First-principles data

When orthorhombic Mg2 S4 Zr1 in Cmcm is calculated with r2SCAN, the elastic stiffness C11 is 204 GPa, the elastic stiffness C12 is 39.0 GPa, the elastic stiffness C13 is 49.2 GPa, the elastic stiffness C22 is 131 GPa, the elastic stiffness C23 is 47.6 GPa and the elastic stiffness C33 is 128 GPa.
When tetragonal Bi2 Ni1 O6 in P42/mnm is calculated with r2SCAN+U, the E(VB) − E(VB−1) in the spin channel of the valence-band maximum is 0.00 eV.
When monoclinic Ca1 K2 O7 P2 in P21/c is calculated with r2SCAN, the E_above_hull is 0.0 meV atom⁻¹, the atomization energy per atom is 5.28 eV/atom and the density ρ is 2.77 g/cm³.
We ran r2SCAN on cubic Co4 Y1 Zn1 in F-43m and found that its CIE 1976 lightness is 82, its a* is 0.00, its CIELAB b* is 6 and its CIELAB chroma is 6.
When tetragonal Li1 Pb2 Y1 in P4/mmm is calculated with r2SCAN, the Re εr at 633 nm wavelength is -9.7 and the imaginary part of the dielectric constant at a wavelength of 633 nm is 13.
We ran HSE06 on tetragonal yttrium oxybromide in P4/nmm and found that its computed minimum direct band gap is 5.64 eV, its computed electronic band gap Eg with SOC included is 5.52 eV and its computed smallest direct gap including spin–orbit coupling (SOC) is 5.52 eV.
When monoclinic Ce1 Cl3 Gd1 in C2/m is calculated with r2SCAN+U, the NN Gd–Cl separation is 2.74 Å and the NN Ce–Cl separation is 2.87 Å.
We ran r2SCAN on tetragonal Al1 La1 N1 Pt1 in P4/nmm and found that its electric field gradient Vzz at La is -10.3 ×10²¹ V/m², its quadrupole asymmetry parameter for lanthanum is 0.00, its unsigned quadrupole coupling constant (QCC) of La is 51.1 MHz, its highest ν_NQR(La) is 10.9 MHz, its electric field gradient Vzz at Al is -3.36 ×10²¹ V/m² and its quadrupole asymmetry parameter for aluminum is 0.00.
We ran r2SCAN on monoclinic Cu1 Nb1 V1 in P21/m (remark: metallic, and in good metals electrons carry most of the heat) and found that its ratio of bulk modulus to shear modulus is 2.77, its longitudinal sound velocity vL is 5.50 km s⁻¹, its transverse speed of sound is 2.72 km s⁻¹, its Debye sound velocity vD is 3.05 km s⁻¹, its ΘD is 373 K and its minimum phonon thermal conductivity is 1.0 W m-1 K-1.
When tetragonal Ge1 La1 Ni2 P1 in P4/nmm is calculated with HSE06, the computed bandgap is 0.00 eV.
When orthorhombic gold difluoride in Immm is calculated with r2SCAN+rVV10, the E(VB) − E(VB−1) in the spin channel of the valence-band maximum is 0.60 eV.
We ran r2SCAN on monoclinic Ca1 Ge2 Ru1 in P21/m and found that its Fermi-level density of states is 0.41 per eV per atom.
We ran r2SCAN+U shifted to the HSE06 gap on Li2NiTiO4 in P2/m and found that its refractive index n for 589 nm light polarised at 35° to the c axis is 2.01, its refractive index for 589 nm light polarised parallel to the b-axis is 2.17 and its n(589 nm) at 17° from the a axis is 2.27.
We ran r2SCAN on tetragonal Ga4 Ru5 V1 in P4/mmm and found that its unscreened intraband plasma energy is 5.18 eV, its lowest principal unscreened plasma frequency is 2.80 eV, its lowest plasmon energy is 20.07 eV, its solar absorptivity of the opaque material is 43 %, its visible light transmittance of a 10 nm film is 23 % and its spectral width of the hyperbolic regime is 0.00 eV.
When orthorhombic Hf1 K1 Mn1 S3 in Cmcm is calculated with r2SCAN, the mean atomic volume is 22.1 Å3/atom.
We ran r2SCAN on hexagonal Ge1 Na8 O6 in P63cm and found that its effective hole mass parallel to the ab plane is 8.4 m₀.